DFT results

1. YPd4AuAl2 [I4/mmm]: r²SCAN electric field gradient V_zz at Al 0.11 ×10²¹ V/m², electric field gradient asymmetry η at the aluminum nucleus 0.00, magnitude of the Al quadrupole coupling constant 0.403 MHz, Al NQR frequency ν_NQR (highest line) 0.121 MHz
2. IrMgSm2O6 [No. 14]: r²SCAN electric field gradient V_zz at Mg 0.77 ×10²¹ V/m², electric field gradient asymmetry η at the magnesium nucleus 0.22, magnitude of the Mg quadrupole coupling constant 3.72 MHz, Mg NQR frequency ν_NQR (highest line) 1.11 MHz
3. La3Pd2In3 [C2/m]: r²SCAN electric field gradient V_zz at Pd 18.0 ×10²¹ V/m², electric field gradient asymmetry η at the palladium nucleus 0.28, magnitude of the Pd quadrupole coupling constant 287 MHz, Pd NQR frequency ν_NQR (highest line) 85.0 MHz
4. BaB2S4 [No. 14]: r²SCAN electric field gradient V_zz at Ba -5.69 ×10²¹ V/m², electric field gradient asymmetry η at the barium nucleus 0.78, magnitude of the Ba quadrupole coupling constant 32.5 MHz, Ba NQR frequency ν_NQR (highest line) 17.8 MHz
5. YBaTe2 [No. 166]: r2SCAN+rVV10 electric field gradient V_zz at Ba -2.87 ×10²¹ V/m², electric field gradient asymmetry η at the barium nucleus 0.00, magnitude of the Ba quadrupole coupling constant 16.4 MHz, Ba NQR frequency ν_NQR (highest line) 8.20 MHz, electric field gradient V_zz at Y 0.06 ×10²¹ V/m², electric field gradient asymmetry η at the yttrium nucleus 0.00
6. Bi2LaO4Te [No. 123]: r²SCAN electric field gradient V_zz at La -13.5 ×10²¹ V/m², electric field gradient asymmetry η at the lanthanum nucleus 0.00, magnitude of the La quadrupole coupling constant 67.2 MHz, La NQR frequency ν_NQR (highest line) 14.4 MHz, electric field gradient V_zz at Bi -20.9 ×10²¹ V/m², electric field gradient asymmetry η at the bismuth nucleus 0.00
7. PaKO2Se [No. 99]: r²SCAN electric field gradient V_zz at O -1.60 ×10²¹ V/m², electric field gradient asymmetry η at the oxygen nucleus 0.10, magnitude of the O quadrupole coupling constant 0.992 MHz, O NQR frequency ν_NQR (highest line) 0.297 MHz, electric field gradient V_zz at Se 9.23 ×10²¹ V/m², electric field gradient asymmetry η at the selenium nucleus 0.00
8. Cs3Ca2PbF9 [P-3m1]: r²SCAN electric field gradient V_zz at Ca 0.185 ×10²¹ V/m², electric field gradient asymmetry η at the calcium nucleus 0.00, magnitude of the Ca quadrupole coupling constant 0.182 MHz, Ca NQR frequency ν_NQR (highest line) 0.039 MHz, electric field gradient V_zz at Pb -1.65 ×10²¹ V/m², electric field gradient asymmetry η at the lead nucleus 0.00
9. Ga6Mg2La [No. 71]: r²SCAN electric field gradient V_zz at La 11.9 ×10²¹ V/m², electric field gradient asymmetry η at the lanthanum nucleus 0.35, magnitude of the La quadrupole coupling constant 59.1 MHz, La NQR frequency ν_NQR (highest line) 12.5 MHz, electric field gradient V_zz at Mg -0.78 ×10²¹ V/m², electric field gradient asymmetry η at the magnesium nucleus 0.58
10. ZrCu3Se4 [No. 215]: r²SCAN electric field gradient V_zz at Cu -0.06 ×10²¹ V/m², electric field gradient asymmetry η at the copper nucleus 0.00, magnitude of the Cu quadrupole coupling constant 0.310 MHz, Cu NQR frequency ν_NQR (highest line) 0.155 MHz, electric field gradient V_zz at Zr 0.00 ×10²¹ V/m², electric field gradient V_zz at Se -16.4 ×10²¹ V/m²
11. AlGaZn2Sr [No. 44]: r²SCAN electric field gradient V_zz at Sr 2.47 ×10²¹ V/m², electric field gradient asymmetry η at the strontium nucleus 0.07, magnitude of the Sr quadrupole coupling constant 18.2 MHz, Sr NQR frequency ν_NQR (highest line) 3.03 MHz, electric field gradient V_zz at Ga -1.74 ×10²¹ V/m², electric field gradient asymmetry η at the gallium nucleus 0.36
12. C8H4N2S2 [P21/c]: r2SCAN+rVV10 electric field gradient V_zz at N -7.92 ×10²¹ V/m², electric field gradient asymmetry η at the nitrogen nucleus 0.07, magnitude of the N quadrupole coupling constant 3.91 MHz, N NQR frequency ν_NQR (highest line) 3.00 MHz, electric field gradient V_zz at S 16.4 ×10²¹ V/m², electric field gradient asymmetry η at the sulfur nucleus 0.71
13. Pd(O2)Cl2 [P-1]: r2SCAN+rVV10 electric field gradient V_zz at Cl -19.4 ×10²¹ V/m², electric field gradient asymmetry η at the chlorine nucleus 0.21, magnitude of the Cl quadrupole coupling constant 38.3 MHz, Cl NQR frequency ν_NQR (highest line) 19.3 MHz, electric field gradient V_zz at O 14.3 ×10²¹ V/m², electric field gradient asymmetry η at the oxygen nucleus 0.00
14. ScZr2TaO [P4/mmm]: r²SCAN electric field gradient V_zz at O -2.06 ×10²¹ V/m², electric field gradient asymmetry η at the oxygen nucleus 0.00, magnitude of the O quadrupole coupling constant 1.28 MHz, O NQR frequency ν_NQR (highest line) 0.383 MHz
15. CaReO4Cl·2H2O [No. 63]: r²SCAN electric field gradient V_zz at Cl -3.27 ×10²¹ V/m², electric field gradient asymmetry η at the chlorine nucleus 0.57, magnitude of the Cl quadrupole coupling constant 6.45 MHz, Cl NQR frequency ν_NQR (highest line) 3.40 MHz
16. Ga3Rh4ScLa2 [No. 115]: r²SCAN electric field gradient V_zz at La -3.00 ×10²¹ V/m², electric field gradient asymmetry η at the lanthanum nucleus 0.41, magnitude of the La quadrupole coupling constant 14.9 MHz, La NQR frequency ν_NQR (highest line) 3.14 MHz, electric field gradient V_zz at Sc 2.32 ×10²¹ V/m², electric field gradient asymmetry η at the scandium nucleus 0.00
17. MoNb4Ge3 [No. 140]: r²SCAN electric field gradient V_zz at Nb -1.65 ×10²¹ V/m², electric field gradient asymmetry η at the niobium nucleus 0.13, magnitude of the Nb quadrupole coupling constant 12.8 MHz, Nb NQR frequency ν_NQR (highest line) 2.13 MHz, electric field gradient V_zz at Mo -5.40 ×10²¹ V/m², electric field gradient asymmetry η at the molybdenum nucleus 0.00
18. LiCdInF6 [P42nm]: r²SCAN electric field gradient V_zz at Li -0.037 ×10²¹ V/m², electric field gradient asymmetry η at the lithium nucleus 0.17, magnitude of the Li quadrupole coupling constant 0.036 MHz, Li NQR frequency ν_NQR (highest line) 0.018 MHz, electric field gradient V_zz at Cd 5.31 ×10²¹ V/m², electric field gradient asymmetry η at the cadmium nucleus 0.00
19. Cs6Dy21S34Cl [C2/m]: r2SCAN+rVV10 electric field gradient V_zz at Cl 0.04 ×10²¹ V/m², electric field gradient asymmetry η at the chlorine nucleus 0.38, magnitude of the Cl quadrupole coupling constant 0.079 MHz, Cl NQR frequency ν_NQR (highest line) 0.040 MHz
20. ZnIr3Sc4 [No. 139]: r²SCAN electric field gradient V_zz at Sc 1.40 ×10²¹ V/m², electric field gradient asymmetry η at the scandium nucleus 0.41, magnitude of the Sc quadrupole coupling constant 7.44 MHz, Sc NQR frequency ν_NQR (highest line) 1.57 MHz, electric field gradient V_zz at Zn 1.89 ×10²¹ V/m², electric field gradient asymmetry η at the zinc nucleus 0.00
21. Pd8ScSb2 [No. 12]: r²SCAN electric field gradient V_zz at Sc -1.38 ×10²¹ V/m², electric field gradient asymmetry η at the scandium nucleus 0.63, magnitude of the Sc quadrupole coupling constant 7.36 MHz, Sc NQR frequency ν_NQR (highest line) 1.51 MHz, electric field gradient V_zz at Sb -8.65 ×10²¹ V/m², electric field gradient asymmetry η at the antimony nucleus 0.48
22. Mo2ScCaO8 [No. 82]: r2SCAN+U electric field gradient V_zz at Ca -0.94 ×10²¹ V/m², electric field gradient asymmetry η at the calcium nucleus 0.00, magnitude of the Ca quadrupole coupling constant 0.923 MHz, Ca NQR frequency ν_NQR (highest line) 0.198 MHz, electric field gradient V_zz at Sc 2.51 ×10²¹ V/m², electric field gradient asymmetry η at the scandium nucleus 0.00
23. Rh6WTi [No. 123]: r²SCAN electric field gradient V_zz at Ti -0.23 ×10²¹ V/m², electric field gradient asymmetry η at the titanium nucleus 0.00, magnitude of the Ti quadrupole coupling constant 1.38 MHz, Ti NQR frequency ν_NQR (highest line) 0.296 MHz, electric field gradient V_zz at W 1.26 ×10²¹ V/m², electric field gradient asymmetry η at the tungsten nucleus 0.00
24. Cu3Zn2 [Fdd2]: r²SCAN electric field gradient V_zz at Zn 1.30 ×10²¹ V/m², electric field gradient asymmetry η at the zinc nucleus 0.92, magnitude of the Zn quadrupole coupling constant 3.85 MHz, Zn NQR frequency ν_NQR (highest line) 1.03 MHz